Formula; Case; Method; Remark; Result
an O vacancy in amorphous In-Ga oxide (In:Ga = 3:1); mean over 3 sites with 3 In around the O site; HSE06; "a learned potential made the glass; not checked against measurements; the RPA puts such levels lower in energy; leaves out sites that trap nothing; some of its traps are shallow in r2SCAN, and may ionise in a larger cell"; "(2+/0) level's depth below the conduction band minimum -0.03 eV; trap depth of ε(+2/0) below the CBM, no hop between the two charge states -0.03 eV"
holes self-trapped as a peroxide in the +2 charge state in amorphous indium gallium oxide (In:Ga atomic ratio 1:5); on atoms within a few Å of an O site at the top of the valence band, originally bonded to Ga at 1.81 Å, Ga at 1.98 Å, In at 2.07 Å; r²SCAN; "a learned potential made the glass; not checked against measurements, and a related check on crystals missed; one site in one model"; "(2+/0) level's depth below the conduction band minimum 2.01 eV; (2+/0) level relative to the valence band maximum 0.05 eV"
an O vacancy in amorphous In-Ga-Zn oxide (In:Ga:Zn = 3:1:2); mean over 3 sites with 2 In + 1 Ga + 1 Zn around the O site; HSE06; "a learned potential made the glass; not checked against measurements; the RPA puts such levels lower in energy; leaves out sites that trap nothing; some of its traps are shallow in r2SCAN, and may ionise in a larger cell"; "(2+/0) level's depth below the conduction band minimum -0.40 eV; trap depth of ε(+2/0) below the CBM, no hop between the two charge states -0.14 eV"
N on O's site in amorphous InGaZnO4 (cooled at 270 K/ps); at an O site originally bonded to Ga at 1.82 Å, In at 2.13 Å, In at 2.18 Å; DD-PBE0; "a learned potential made the glass; not checked against measurements, and a related check on crystals missed; one site in one model"; "(+/-) level's depth below the conduction band minimum 1.12 eV; (+/-) level relative to the valence band maximum 2.18 eV"
substitutional chlorine impurity (Cl_O) in an amorphous oxide of Ga and Zn in the atomic ratio 1:5; at an O site originally bonded to Zn at 1.96 Å, Zn at 2.00 Å, Zn at 2.02 Å, Zn at 2.03 Å; HISS; "a learned potential made the glass; not checked against measurements; one site in one model; the ion has left its site, so it's more like an interstitial near a neutral vacancy"; (+/-) level's depth below the conduction band minimum -0.79 eV
single H atom adsorbed on a suspended h-BN monolayer; -; dielectric-dependent range-separated hybrid r2SCAN; "the conduction band edge is a weakly bound state; such values missed their lab check"; "(+/0) level's depth below the conduction band minimum 3.96 eV; (0/-) level's depth below the conduction band minimum 3.54 eV"
O at an interstitial site in amorphous In-Ga oxide (In:Ga = 1:2 at. ratio); at a site where it rests at charge 0 as a peroxide ion, with O bonded to Ga at 1.95 Å, In at 2.36 Å, and O bonded to Ga at 1.91 Å, In at 2.17 Å; HISS; "a learned potential made the glass; not checked against measurements, and a related check on crystals missed; one site in one model; includes a lasting rearrangement of the glass"; "(0/2-) level's depth below the conduction band minimum 1.76 eV; (0/2-) level relative to the valence band maximum 2.02 eV"
substitutional fluorine impurity (F_O) in an amorphous oxide of In and Zn in the atomic ratio 1:2; at an O site originally bonded to Zn at 1.86 Å, Zn at 1.90 Å, Zn at 1.90 Å; HSE06 (relaxed in HSE06); "a learned potential made the glass; not checked against measurements; one site in one model"; (+/-) level's depth below the conduction band minimum -1.15 eV
interstitial H in amorphous Ga-Zn oxide (Ga:Zn = 2:1); 168-atom sample no. 6; HISS; "a learned potential made the glass; not checked against measurements"; "Ec − E(+1/-1) between the ground-state sites of the two charge states (q = -1: hydride only) 0.05 eV; defect level +1/-1 below EC (positive = below the CBM), with each charge state at its minimum-energy site 0.13 eV"
N on O's site in amorphous In2O3; at an O site originally bonded to In at 2.12 Å, In at 2.12 Å, In at 2.18 Å, In at 2.25 Å; HSE06; "a learned potential made the glass; not checked against measurements, and a related check on crystals missed; a single hole may be bound too weakly; one site in one model"; "(+/0) level's depth below the conduction band minimum 0.25 eV; (0/-) level's depth below the conduction band minimum 1.03 eV; (+/0) level relative to the valence band maximum 1.79 eV; (0/-) level relative to the valence band maximum 1.01 eV"
O-site N dopant in amorphous InGaZnO (In/Ga/Zn = 1/3/2); at an O site originally bonded to Ga at 1.86 Å, Ga at 1.89 Å, In at 2.19 Å; HISS; "a learned potential made the glass; not checked against measurements, and a related check on crystals missed; one site in one model; includes a lasting rearrangement of the glass"; "(+/-) level's depth below the conduction band minimum 1.69 eV; (+/-) level relative to the valence band maximum 2.08 eV"
N on O's site in amorphous In-Ga-Zn oxide (In:Ga:Zn = 3:1:1); at an O site originally bonded to Ga at 1.83 Å, In at 2.07 Å, In at 2.20 Å; HSE06 (relaxed in HSE06); "a learned potential made the glass; not checked against measurements, and a related check on crystals missed; one site in one model"; "(+/0) level's depth below the conduction band minimum 0.63 eV; (0/-) level's depth below the conduction band minimum 0.20 eV; (+/-) level relative to the valence band maximum 1.82 eV; (+/0) level relative to the valence band maximum 1.61 eV; (0/-) level relative to the valence band maximum 2.03 eV"